First-principles data

Crystal & Space group & System & Method & Remark & Result \\
\hline
La4YSe5 & I4/mmm & - & DFT-PBEsol & - & compression modulus 79 GPa \\
LaIrSb (lanthanum iridium antimonide) & No. 189 & - & DFT-PBEsol & - & lowest zone-center optical phonon frequency (negative if imaginary) 59.62 cm^-1 \\
ordered Mg0.5Hg0.5S & No. 26 & (110) surface plane, t_film = 10.6 Å & DFT-r2SCAN & - & surface energy γ 0.40 J/m^2 \\
SnGeSiO6 & No. 149 & neutral Li(i) defect, 27-atom supercell, elemental reference states & LAK & doubtful: it includes the strain energy of another functional's geometry & E_f 0.46 eV \\
Y2Pt2In3 & C2/m & (100) surface, 9.5 Å film & DFT-r2SCAN & - & mean nearest-neighbor separation 2.757 angstrom; film thickness measured between the outermost atomic centers 7.989 angstrom; min. internuclear distance 2.724 angstrom \\
AlB2PAs2 & No. 44 & (100) surface plane, t_film = 8.8 Å & HLE17 & - & electron affinity (EA) 5.30 eV \\
Mg3Ir2RhIn3 intermetallic & No. 189 & - & DFT-HSE06 & doubtful: it includes the strain energy of another functional's geometry & enthalpy of formation -0.41 eV atom⁻¹ \\
Na2MnSiSe4 & P-4 & neutral Mn vacancy (site 2 of 2), 32-atom cell & MS1 & - & total spin moment per cell 4.999 Bohr magnetons; maximum spin magnetic moment on a single atom 4.429 Bohr magnetons \\
Mg2HgZnTe4 (magnesium mercury zinc telluride) & No. 6 & Bi(Te) defect (next to 1 Hg, 1 Mg and 2 Zn), substitution level 1/16 & DFT-r2SCAN & - & unit-cell edge length a 7.879 angstrom; length of lattice vector b 4.527 angstrom; unit-cell edge length c 7.902 angstrom; average nearest-neighbor distance at the 4-coordinate dopant site 2.799 angstrom; relative change in mean atomic volume 0.330 % \\
PdNi2Ge2 (palladium nickel germanide) & No. 1 & Au(Pd) defect (12-fold site), substitution level 1/6 & DFT-r2SCAN & - & average DOS within approximately ±0.4 eV of the Fermi level 0.411 states/eV per atom \\
Y3Co2Ni & P4/mmm & (110) surface, 9.4 Å film & DFT-r2SCAN & - & surface energy γ 1.41 J/m^2 \\
Cd3ZnSe2Te2 & No. 160 & S(Se) defect (site 1 of 2), substitution level 1/8 & HISS & - & computed largest energy gap near the Fermi level 1.412 eV; computed electronic gap between occupied and empty levels 1.412 eV \\
Mg8LaSb6 (magnesium lanthanum antimonide) & No. 148 & - & SCAN+rVV10 & - & average DOS within approximately ±0.4 eV of the Fermi level 0.205 states/eV per atom \\
Ir3Zn7 intermetallic & No. 12 & (010) surface plane, t_film = 7.7 Å & DFT-HSE06 & - & average DOS within approximately ±0.2 eV of the Fermi level 0.250 states/eV per atom \\
Au2Cu intermetallic & - & (001) slab, ca. 11 Å thick, outermost gold exchanged for palladium & HISS & - & computed E_g 0.00 eV \\
TiVO3 (titanium vanadium oxide) & No. 161 & - & SevenNet-l3i5 (machine-learned potential) & not the ground state & mean atomic volume 10.8 Å^3/atom \\